First-principles data

crystal & case & method & remark & result \\
\hline
a shorted capacitor of polar (Pca21) ZrO2 (001) between Nb(110) electrodes & 8 cation planes thick, bcc Nb strained to fit the film, abrupt single-domain model, polarization counted from cubic fluorite & RPBE on r²SCAN+rVV10 geometries & the same calculation in HSE06 missed its lab check & electron barrier height for polarization directed away from the interface 0.84 eV; electron Schottky barrier height with polarization pointing toward the interface 0.59 eV; hole Schottky barrier height with polarization pointing away from the interface 3.12 eV; φ$_{Bp}$ at the interface where P points from the film into the electrode 3.37 eV \\
a shorted capacitor of wurtzite GaN (0001) between Ru(0001) electrodes & 8 cation planes thick, hcp Ru strained to fit the film, abrupt single-domain model & PBEsol on r²SCAN+rVV10 geometries & the same calculation in HSE06 missed its lab check; in GaN, electron barriers came out too high and hole barriers too low & electron barrier height for polarization directed away from the interface 0.72 eV; electron Schottky barrier height with polarization pointing toward the interface 1.25 eV; hole Schottky barrier height with polarization pointing away from the interface 1.17 eV; φ$_{Bp}$ at the interface where P points from the film into the electrode 0.64 eV \\
P4mm PbZr$_{0.5}$Ti$_{0.5}$O$_{3}$(001) slab between two MoO$_{2}$-terminated SrMoO$_{3}$(001) electrodes held at the same potential & 17 cation planes thick, ending in PbO, ordered alloy, cubic perovskite SrMoO3 strained to fit the film, abrupt single-domain model & TASK on r²SCAN+rVV10 geometries & the same calculation in HSE06 missed its lab check; sensitive to spin; carriers spilled into the film in r2SCAN+rVV10, so barriers and fields reflect a pinned band edge, not the interface & electron barrier height for polarization directed away from the interface 1.05 eV; electron Schottky barrier height with polarization pointing toward the interface -0.47 eV; hole Schottky barrier height with polarization pointing away from the interface 2.37 eV; φ$_{Bp}$ at the interface where P points from the film into the electrode 3.89 eV \\
polar o-phase (Pca21) Hf$_{0.5}$Zr$_{0.5}$O$_{2}$ (111) layer between two grounded N-terminated VN (111) contacts & d = 6 cation planes, ordered cation sublattice, B1-phase VN strained to be commensurate with the film, one domain, abrupt junctions, P referred to the cubic fluorite parent phase & r²SCAN+rVV10 & the same calculation in HSE06 missed its lab check; the electrode is strained by up to 6.9%; an electrode reconstructed & electron barrier height for polarization directed away from the interface 1.66 eV; electron Schottky barrier height with polarization pointing toward the interface 1.51 eV; hole Schottky barrier height with polarization pointing away from the interface 2.92 eV; φ$_{Bp}$ at the interface where P points from the film into the electrode 3.07 eV \\
a shorted capacitor of polar (Pca21) Hf0.5Zr0.5O2 (001) between Rh(110) electrodes & 8 cation planes thick, ordered alloy, fcc Rh strained to fit the film, abrupt single-domain model, polarization counted from cubic fluorite & r²SCAN+rVV10 & the same calculation in HSE06 missed its lab check & electron barrier height for polarization directed away from the interface 2.39 eV; electron Schottky barrier height with polarization pointing toward the interface 2.49 eV; hole Schottky barrier height with polarization pointing away from the interface 2.22 eV; φ$_{Bp}$ at the interface where P points from the film into the electrode 2.11 eV \\
(100)-oriented tetragonal HfO$_{2}$ film (P42/nmc) sandwiched between short-circuited titanium-terminated TiN(111) electrodes & 8 cation planes thick, clamped to the polar phase's lattice, pseudocubic indices, fourfold axis in the plane along the polar phase's long axis, rock-salt TiN strained to fit the film, abrupt single-domain model & LDA on r²SCAN+rVV10 geometries & the same calculation in HSE06 missed its lab check & Schottky barrier for electrons, averaged over the two electrodes 0.60 eV; average p-type Schottky barrier height of the two interfaces 3.83 eV \\
polar tetragonal (P4mm) PbZr$_{0.5}$Ti$_{0.5}$O$_{3}$(001) slab between the (001) faces of two short-circuited copper electrodes & 17 cation planes thick, ending in PbO, ordered alloy, fcc Cu strained to fit the film, single domain & HSE06 band edges on the r²SCAN+rVV10 line-up & this method missed its lab check; an interface reacted & electron barrier height for polarization directed away from the interface 1.29 eV; electron Schottky barrier height with polarization pointing toward the interface 1.23 eV; hole Schottky barrier height with polarization pointing away from the interface 2.23 eV; φ$_{Bp}$ at the interface where P points from the film into the electrode 2.29 eV \\
a shorted capacitor of tetragonal (P4mm) KNbO3 (001) between Pd(001) electrodes & 17 cation planes thick, ending in NbO2, fcc Pd strained to fit the film, abrupt single-domain model & TASK on r²SCAN+rVV10 geometries & the same calculation in HSE06 missed its lab check; sensitive to the k-mesh; carriers spilled into the film in r2SCAN+rVV10, so barriers and fields reflect a pinned band edge, not the interface & electron barrier height for polarization directed away from the interface 0.02 eV; electron Schottky barrier height with polarization pointing toward the interface -0.45 eV; hole Schottky barrier height with polarization pointing away from the interface 2.42 eV; φ$_{Bp}$ at the interface where P points from the film into the electrode 2.88 eV \\
polar tetragonal (P4mm) BaTiO$_{3}$(001) slab between the (001) faces of two short-circuited gold electrodes & monodomain ferroelectric of 16 cation planes, TiO$_{2}$ facing the bottom electrode and BaO the top, fcc Au epitaxially strained to it, atomically sharp interfaces, up-polarized after the down state reversed spontaneously & RPBE on r²SCAN+rVV10 geometries & the same calculation in HSE06 missed its lab check; sensitive to the k-mesh; a band edge is near the Fermi level in r2SCAN+rVV10, so carriers may spill into the film & electron barrier height for polarization directed away from the interface 0.13 eV; electron Schottky barrier height with polarization pointing toward the interface 0.26 eV; hole Schottky barrier height with polarization pointing away from the interface 1.78 eV; φ$_{Bp}$ at the interface where P points from the film into the electrode 1.65 eV \\
(001)-oriented ferroelectric BaTiO$_{3}$ film (P4mm) sandwiched between short-circuited ruthenium-terminated RuAl(001) electrodes & 17 cation layers, BaO-terminated, CsCl-type RuAl strained to match the film, abrupt interfaces, single domain & PBEsol on r²SCAN+rVV10 geometries & the same calculation in HSE06 missed its lab check; the electrode is strained by up to 5.9%; carriers spilled into the film in r2SCAN+rVV10, so barriers and fields reflect a pinned band edge, not the interface & electron barrier height for polarization directed away from the interface -0.02 eV; electron Schottky barrier height with polarization pointing toward the interface -0.20 eV; hole Schottky barrier height with polarization pointing away from the interface 1.84 eV; φ$_{Bp}$ at the interface where P points from the film into the electrode 2.02 eV \\
a shorted capacitor of polar (Pca21) Hf0.5Zr0.5O2 (001) between Ti-ended TiN(111) electrodes & 8 cation planes thick, ordered alloy, at -1% biaxial strain, rock-salt TiN strained to fit the film, abrupt single-domain model, polarization counted from cubic fluorite & TASK on r²SCAN+rVV10 geometries & the same calculation in HSE06 missed its lab check & electron barrier height for polarization directed away from the interface 1.28 eV; electron Schottky barrier height with polarization pointing toward the interface 1.13 eV; hole Schottky barrier height with polarization pointing away from the interface 4.10 eV; φ$_{Bp}$ at the interface where P points from the film into the electrode 4.25 eV \\
polar o-phase (Pca21) ZrO$_{2}$ (001) layer between two grounded Si-terminated CoSi$_{2}$ (001) contacts & 8 cation layers thick, fluorite-type CoSi$_{2}$ strained to match the film, abrupt interfaces, single domain, polarization relative to cubic fluorite & PBEsol on r²SCAN+rVV10 geometries & the same calculation in HSE06 missed its lab check & electron barrier height for polarization directed away from the interface 1.15 eV; electron Schottky barrier height with polarization pointing toward the interface 1.14 eV; hole Schottky barrier height with polarization pointing away from the interface 2.66 eV; φ$_{Bp}$ at the interface where P points from the film into the electrode 2.67 eV \\
short-circuited metal-insulator-metal stack (metal: Mo(111), insulator: wurtzite AlN(0001)) & 8 cation layers, mismatch taken up by straining the bcc Mo, abrupt interfaces, no domain walls & PBEsol with a finer k-mesh on r²SCAN+rVV10 geometries & the same calculation in HSE06 missed its lab check; an electrode reconstructed & electron barrier height for polarization directed away from the interface 2.34 eV; electron Schottky barrier height with polarization pointing toward the interface 2.33 eV; hole Schottky barrier height with polarization pointing away from the interface 1.88 eV; φ$_{Bp}$ at the interface where P points from the film into the electrode 1.89 eV \\
ferroelectric Pca2_1 Hf$_{0.5}$Zr$_{0.5}$O$_{2}$(001) film sandwiched between Mo(110) electrodes under short-circuit conditions & 8 cation planes thick, ordered alloy, bcc Mo strained to fit the film, abrupt single-domain model, polarization counted from cubic fluorite, with Nb in place of all the outermost cations and 1/2 O added for each outermost cation at its top interface, polarized away from the top interface & PBEsol on r²SCAN+rVV10 geometries & the same calculation in HSE06 missed its lab check & electron barrier height for polarization directed away from the interface 1.80 eV; electron Schottky barrier height with polarization pointing toward the interface 1.22 eV; hole Schottky barrier height with polarization pointing away from the interface 2.24 eV; φ$_{Bp}$ at the interface where P points from the film into the electrode 2.82 eV \\
short-circuited metal-insulator-metal stack (metal: Al(111), insulator: wurtzite Al$_{0.67}$Sc$_{0.33}$N(0001)) & 8 cation planes thick, ordered alloy with zigzag chains of the rarer cation, fcc Al strained to fit the film, abrupt single-domain model, with 1/3 N removed and 1/3 O added for each outermost cation at its top interface, polarized toward the top interface & HSE06 band edges on the r²SCAN+rVV10 line-up & this method missed its lab check; an electrode reconstructed & electron barrier height for polarization directed away from the interface 1.26 eV; electron Schottky barrier height with polarization pointing toward the interface 0.78 eV; hole Schottky barrier height with polarization pointing away from the interface 2.88 eV; φ$_{Bp}$ at the interface where P points from the film into the electrode 3.36 eV \\
shorted metal-ferroelectric-metal structure of Pca2_1 HfO$_{2}$(001) with N-terminated NbN(111) as top and bottom electrodes & 8 cation layers, rock-salt NbN strained to match the film, abrupt interfaces, single domain, polarization referenced to cubic fluorite & r²SCAN+rVV10 & the same calculation in HSE06 missed its lab check; an electrode reconstructed & electron barrier height for polarization directed away from the interface 3.06 eV; electron Schottky barrier height with polarization pointing toward the interface 4.09 eV; hole Schottky barrier height with polarization pointing away from the interface 2.01 eV; φ$_{Bp}$ at the interface where P points from the film into the electrode 0.99 eV \\